Ba2HF3 (Pn-3m, no. 224) was studied in r²SCAN, where its enthalpy of formation equals -3.29 eV/atom.
Within r²SCAN, CoPt4Al3 (I4/mmm, no. 139) is found to have a net magnetization of 0.00 μB per atom.
Fe2CoPt (P4/mmm, no. 123) was studied in r²SCAN, where its largest atom-resolved magnetic moment equals 3.36 μ_B, its net magnetization equals 1.95 T, its abs((N_↑ − N_↓)/(N_↑ + N_↓)) at EF equals 49 % and its ferromagnetic stabilization energy relative to the lowest competing magnetic order equals 21 meV per magnetic atom.
Mn3AlB4 (Pmmm) was studied in r²SCAN, where its G equals 143 GPa and its tensile modulus equals 326 GPa.
Within r²SCAN, Nb5Fe3 (R-3m) is found to have a net magnetization of 0.00 μB per atom.
B8 manganese monoxide was studied in r2SCAN+rVV10, where its K0 equals 163 GPa. As measured, MnO (Fm-3m) has a bulk modulus of 144 GPa (298 K, isothermal).
Within r2SCAN+U, Cu2ZnO4 (Fd-3m, no. 227) is found to have an enthalpy of formation of -0.92 eV/atom.
Within r²SCAN, Co3Ga4 (P4/mmm, no. 123) is found to have a G of 84 GPa and a tensile modulus of 210 GPa.
Zr2WSe7 (Pm, no. 6) was studied in r2SCAN+rVV10, where its theoretical density equals 6.39 g/cc, its energy relative to competing phases equals 104 meV/atom, its cohesive energy (E_coh) equals 4.98 eV/atom and its density of states at the Fermi level equals 0.08 per eV per atom.
The (010) surface of Ga2TeSe2 (Cc, no. 9) was studied in r2SCAN+rVV10, where its ionization potential (IP) equals 4.99 eV.
LaNiSi (P-6m2, no. 187) was studied in r²SCAN, where its K0 equals 96 GPa.
Within r2SCAN+rVV10, Pd2HfTaSe6 (P2/m, no. 10) is found to have a volume of 22.9 Å³ per atom.
SrGaSn5 (P1, no. 1) was studied in r²SCAN, where its volume equals 33.4 Å³ per atom.
stannic oxide (P321, no. 150) was studied in r2SCAN+rVV10, where its theoretical density equals 7.07 g/cc and its cohesive energy (E_coh) equals 4.96 eV/atom. As measured, SnO2 (cassiterite, P42/mnm) has a density of 6.99 g/cm³ (gem-quality mineral). As measured, SnO2 (rutile, P42/mnm) has a cohesive energy of 330 kcal/mol.
TaW2Mn4B4 (I4/mmm) was studied in a learned potential, on a structure that the potential relaxed and DFT didn't, where its equilibrium volume V0 from ML force field relaxation only (no DFT relaxation) equals 10.42 Å³ per atom, its formation energy from a machine-learning potential on its own relaxed structure without DFT relaxation equals -0.299 eV/atom and its machine-learned force field energy above the hull of competing phases (MLFF-optimised geometry, not optimised by DFT) equals 125 meV/atom.
Hg3BeSe4 (I-42m) was studied in G0W0 from HSE06 with spin-orbit coupling, where its E_inv (G0W0, negative for inverted bands) equals 1.01 eV and its energy margin of the topological classification (G0W0) equals 1.01 eV.